DFT results

Boltzmann transport with scattering in proportion to the density of states (r2SCAN's bands fitted to HSE06's, without spin-orbit coupling) predicts that BiGa2S4 (P4/nnc) (temperature: 600, bands: hse06, doping: 19) has a Seebeck coefficient with 10¹⁹ electrons per cm³ at 600 K, with scattering in proportion to the density of states of -591 μV/K and a Seebeck coefficient with 10¹⁹ holes per cm³ at 600 K, with scattering in proportion to the density of states of 475 μV/K.
Boltzmann transport with scattering in proportion to the density of states (r2SCAN's bands fitted to HSE06's, with spin-orbit coupling) predicts that Cd5TeS4 (I-4) (temperature: 600, bands: hse06, doping: 19) has a Seebeck coefficient with 10¹⁹ electrons per cm³ at 600 K, with scattering in proportion to the density of states of -114 μV/K and a Seebeck coefficient with 10¹⁹ holes per cm³ at 600 K, with scattering in proportion to the density of states of 346 μV/K.
Boltzmann transport with scattering in proportion to the density of states (r2SCAN's bands fitted to HSE06's, with spin-orbit coupling) gives SnGa4Sb2Se (#121) (temperature: 600, bands: hse06, doping: 19) a Seebeck coefficient with 10¹⁹ electrons per cm³ at 600 K, with scattering in proportion to the density of states of -62 μV/K and a Seebeck coefficient with 10¹⁹ holes per cm³ at 600 K, with scattering in proportion to the density of states of 230 μV/K.
scattering in proportion to the density of states in r2SCAN with spin-orbit coupling gives SnK (#142) (temperature: 600, doping: 19) a Seebeck coefficient with 10¹⁹ electrons per cm³ at 600 K, with scattering in proportion to the density of states of -392 μV/K and a Seebeck coefficient with 10¹⁹ holes per cm³ at 600 K, with scattering in proportion to the density of states of 260 μV/K.
Boltzmann transport with scattering in proportion to the density of states (r2SCAN's bands fitted to HSE06's, with spin-orbit coupling) predicts that Al2Te2Se (#9) (temperature: 600, bands: hse06, doping: 19) has a Seebeck coefficient with 10¹⁹ electrons per cm³ at 600 K, with scattering in proportion to the density of states of -457 μV/K and a Seebeck coefficient with 10¹⁹ holes per cm³ at 600 K, with scattering in proportion to the density of states of 300 μV/K.
Boltzmann transport with scattering in proportion to the density of states (r2SCAN's bands fitted to HSE06's, with spin-orbit coupling) gives BiTaO4 (Pnna) (temperature: 600, bands: hse06, doping: 19) a Seebeck coefficient with 10¹⁹ electrons per cm³ at 600 K, with scattering in proportion to the density of states of -411 μV/K and a Seebeck coefficient with 10¹⁹ holes per cm³ at 600 K, with scattering in proportion to the density of states of 553 μV/K.
Boltzmann transport with scattering in proportion to the density of states (r2SCAN's bands fitted to HSE06's, with spin-orbit coupling) gives Cu2Sr4O7 (#14) (temperature: 600, bands: hse06, doping: 19) a Seebeck coefficient with 10¹⁹ electrons per cm³ at 600 K, with scattering in proportion to the density of states of -498 μV/K and a Seebeck coefficient with 10¹⁹ holes per cm³ at 600 K, with scattering in proportion to the density of states of 464 μV/K.
Boltzmann transport with scattering in proportion to the density of states (r2SCAN's bands fitted to HSE06's, with spin-orbit coupling) gives K2ThS3 (C2/m) (temperature: 600, bands: hse06, doping: 19) a Seebeck coefficient with 10¹⁹ electrons per cm³ at 600 K, with scattering in proportion to the density of states of -352 μV/K and a Seebeck coefficient with 10¹⁹ holes per cm³ at 600 K, with scattering in proportion to the density of states of 586 μV/K.
Boltzmann transport with scattering in proportion to the density of states (r2SCAN's bands fitted to HSE06's, with spin-orbit coupling) predicts that chalcopyrite magnesium germanium diphosphide (temperature: 600, bands: hse06, doping: 19) has a Seebeck coefficient with 10¹⁹ electrons per cm³ at 600 K, with scattering in proportion to the density of states of -239 μV/K and a Seebeck coefficient with 10¹⁹ holes per cm³ at 600 K, with scattering in proportion to the density of states of 246 μV/K.
Boltzmann transport with scattering in proportion to the density of states (r2SCAN's bands fitted to HSE06's, with spin-orbit coupling) gives Cu2HgSiS4 (Pmn21) (temperature: 600, bands: hse06, doping: 19) a Seebeck coefficient with 10¹⁹ electrons per cm³ at 600 K, with scattering in proportion to the density of states of -160 μV/K and a Seebeck coefficient with 10¹⁹ holes per cm³ at 600 K, with scattering in proportion to the density of states of 377 μV/K.
scattering in proportion to the density of states in r2SCAN with spin-orbit coupling predicts that FeSi2 (Cmce) (temperature: 600, doping: 19) has a Seebeck coefficient with 10¹⁹ electrons per cm³ at 600 K, with scattering in proportion to the density of states of -587 μV/K and a Seebeck coefficient with 10¹⁹ holes per cm³ at 600 K, with scattering in proportion to the density of states of 258 μV/K.
Boltzmann transport with scattering in proportion to the density of states (r2SCAN's bands fitted to HSE06's, with spin-orbit coupling) gives AuNa2Sb (#63) (temperature: 600, bands: hse06, doping: 19) a Seebeck coefficient with 10¹⁹ electrons per cm³ at 600 K, with scattering in proportion to the density of states of -226 μV/K and a Seebeck coefficient with 10¹⁹ holes per cm³ at 600 K, with scattering in proportion to the density of states of 237 μV/K.
scattering in proportion to the density of states in r2SCAN with spin-orbit coupling predicts that KSnSb (P63mc) (temperature: 600, doping: 19) has a Seebeck coefficient with 10¹⁹ electrons per cm³ at 600 K, with scattering in proportion to the density of states of -275 μV/K and a Seebeck coefficient with 10¹⁹ holes per cm³ at 600 K, with scattering in proportion to the density of states of 212 μV/K.
Boltzmann transport with scattering in proportion to the density of states (r2SCAN's bands fitted to HSE06's, with spin-orbit coupling) predicts that stannite-type CdCu2SiTe4 (temperature: 600, bands: hse06, doping: 19) has a Seebeck coefficient with 10¹⁹ electrons per cm³ at 600 K, with scattering in proportion to the density of states of -225 μV/K and a Seebeck coefficient with 10¹⁹ holes per cm³ at 600 K, with scattering in proportion to the density of states of 280 μV/K.